Within LAK on r2SCAN geometries, an O atom (bonded to 1 In and 2 Ga at 1.87 to 2.10 Å) in a-InGaZnO (In:Ga:Zn = 1:4:1) (defect-free, melt-quenched sample 8) (remark: such values missed their lab check; a learned potential made the glass) is found to have a ¹⁷O quadrupolar coupling constant C_Q of 2.98 MHz. the gas-phase oxidative addition IrCp + NH3 → IrH(NH2)Cp was studied in ωB97M-V//ωB97X-D3(BJ) (remark: this method missed its lab check on activation energies; strong spin-orbit coupling is left out), where its singlet TS enthalpy relative to isolated reactants (T = 298 K) equals -70.7 kJ/mol. SF6 adsorbed on the bare (111) facet of Al (coverage 0.91 × 10¹⁴ cm⁻², molecular state) was studied in r2SCAN+rVV10 (remark: at best metastable, as a reacted form is lower in r2SCAN+rVV10), where its ΔΦ equals -0.05 eV. Within RPBE//rev-vdW-DF2, Al(N(CH3)2)3 adsorbed on Al/Ni-terminated NiAl(110) precovered with 8.5 CO per nm² (1.64 nm² cell) (remark: the same calculation in rev-vdW-DF2 missed its lab check on clean surfaces; it binds differently on the clean surface) is found to have a ΔΔE_ads vs. clean surface (positive = weaker binding) of 1.16 eV. The reaction O-AlMe(OiPr)* + N2H4 → O-Al(OiPr)(NHNH2)* + CH4 (co-reactant's ligand exchange; following O-H* + AlMe2(OiPr) → O-AlMe(OiPr)* + CH4; the grafted Al is bonded to one O and one OH of the surface) on hydroxylated α-cristobalite SiO2(101) (single silanols, 4.9 OH/nm²) (periodic cell with a 1.63 nm² cross section) was studied in r2SCAN+rVV10, where its Al–N interatomic distance for the new bond in the product structure equals 1.80 angstrom. a bilayer of HfSSe (S-Hf-Se from the bottom) on HfSSe (Se-Hf-S from the bottom) in AcB BaC stacking (sites labeled bottom to top, uppercase for anions and lowercase for cations) was studied in r2SCAN+rVV10 (remark: not checked against measurements), where its E − E(AcB CbA) equals 54.32 meV per unit cell and its interlayer separation measured between the facing planes of atoms equals 3.604 angstrom. Within r²SCAN, a substitutional fluorine impurity at the oxygen site neighboring an oxygen vacancy defect (F(O)–v(O)) in α-BeO (charge -1, atom: O with 3 Be at 1.57 to 1.58 Å, 2.6 Å from the defect) (remark: leaves out electrons in basins with no nucleus) is found to have a net Bader charge on O in the ground state of -1.69 e and a Bader charge difference Δq of O (defective minus pristine crystal) of 0.03 e. an additional ruthenium atom in the amorphous TiSi2O6 matrix (EF halfway between the valence and conduction band edges) was studied in HSE06 on r2SCAN geometries (remark: not checked against measurements; a learned potential made the glass; a higher charge may be more stable), where its most stable charge state equals 2 e. A substitutional strontium impurity at the zirconium site neighboring a substitutional titanium impurity at the zirconium site (Sr(Zr)–Ti(Zr)) in baddeleyite (ZrO2) (charge -2, atom: Ti with 6 O at 1.78 to 2.19 Å, part of the defect) was studied in r2SCAN ΔSCF (remark: such values missed their lab check, which had only other elements), where its Ti 2p binding energy minus that of titanium substituting for zirconium in charge state 0 equals -0.57 eV, its Ti 2p initial-state CLS vs. Ti_Zr (q = 0) equals -0.83 eV and its final-state screening term in ΔEB(Ti 2p) relative to Ti_Zr(q = 0) equals 0.26 eV. Within r²SCAN, a regular silicon–oxygen bond near the interface of SiO2 on Si0.75Ge0.25(001) strained to silicon (0.6 Å into the Si0.75Ge0.25 from interface 1, total charge 0, reaction: Si-O + NH3 → Si-NH2 + H-O) (remark: one path at one site in one model; the bonds that change differ from those named; only H's modes are counted; not checked against measurements) is found to have a ZPE correction to Ea,fwd with ordinary hydrogen (protium) of -0.161 eV, a forward-barrier shift from zero-point motion with deuterium of -0.114 eV, a zero-point energy correction to the reverse barrier for hydrogen of -0.125 eV, a ΔZPE‡_rev (D) of -0.088 eV, a ΔZPE of reaction for H of -0.036 eV and a ZPE(final state) − ZPE(initial state), D isotope of -0.025 eV. Within RPBE, a normal Al–O bond near the Al2O3/In0.5Ga0.5As interface on the cation-terminated (001) face (1.3 Å into the amorphous Al2O3 from interface 1, the upper cation-terminated (001) face of In0.5Ga0.5As against Al2O3, total charge 0, reaction: among the atoms of Al-O + HCl, a step that breaks In-Cl, O-Al, Al-O and O-H and forms As-In, O-H, Al-O and Al-Cl) (remark: one path at one site in one model; an end point may not be fully relaxed; the path dips below its end; not checked against measurements) is found to have a final-state energy, EFS, with the bare neutral site and HCl in the gas phase as the energy zero of 1.86 eV. Within r2SCAN+rVV10, an SnS-type monolayer of Si2STe (Si and S above, Si and Te below) (homogeneous polarization reversal with the lattice held fixed) (remark: not checked against measurements; the gap closes away from the polar form, so it's sensitive to the k-mesh) is found to have a transition barrier between opposite polarization states of 540.69 meV per 4-atom cell. gaseous 2-C5F8 (name: octafluoro-2-pentyne) was studied in G0W0@ωB97X-D3(BJ)//ωB97X-D3(BJ), where its EB of occupied level 1 (numbered from the HOMO, degenerate levels grouped) equals 12.7 eV, its EB of occupied level 2 (numbered from the HOMO, degenerate levels grouped) equals 14.3 eV, its EB of occupied level 3 (numbered from the HOMO, degenerate levels grouped) equals 15.8 eV, its EB of occupied level 4 (numbered from the HOMO, degenerate levels grouped) equals 16.1 eV, its EB of occupied level 5 (numbered from the HOMO, degenerate levels grouped) equals 16.6 eV and its EB of occupied level 6 (numbered from the HOMO, degenerate levels grouped) equals 17.1 eV. An In atom (bonded to 4 O; to 5 O without the defect; 2.54 Å from the defect) at an O vacancy (charge 0; the missing O was bonded to 2 In and 2 Zn; nearest metals In at 1.2 Å, Zn at 2.0 Å, In at 2.5 Å, Zn at 2.7 Å and Zn at 3.6 Å) in amorphous InZnO_x (In/Zn = 1/5) was studied in r²SCAN (remark: such values missed their lab check, which had only other elements; a learned potential made the glass), where its ¹¹⁵In NMR quadrupolar coupling parameter C_Q equals -238 MHz and its ηQ equals 0.42. an extra Ar atom in amorphous Ta36Si14N50 (in one cell, at the most stable site, with nearby atoms N 2.55, N 2.57, N 2.80, N 2.81, Si 2.82, N 2.85, Si 2.89, Ta 3.05, Ta 3.14, Ta 3.25, Ta 3.41, Ta 3.55, Ta 3.74, Ta 3.88 Å away) was studied in r²SCAN (remark: a learned potential made the glass), where its frequency of the lowest of three localized Ar vibrations with the host held fixed equals 142 cm^-1, its partial-Hessian vibrational frequency (only the Ar atom displaced, middle of three modes) equals 194 cm^-1 and its frequency of the highest of three localized Ar vibrations with the host held fixed equals 326 cm^-1. Within r2SCAN + Landauer transport, P substituting for Si at the (101) twin boundary in C54 TiSi2 (2.49 solute atoms per nm², with a the shortest axis and c the longest) (remark: this method missed its lab check on pure metals' clean boundaries; the solute hardly binds there; the solute's site lies off the boundary plane; may not be converged) is found to have an added area-specific resistance vs. the undoped boundary of 0.199 fΩ m², a resistance-area product of 1.18 fΩ m², a mean electron reflection probability of 43.2 % and an area-normalised Landauer conductance, G/A of 0.3658 ×10¹⁵ S/m².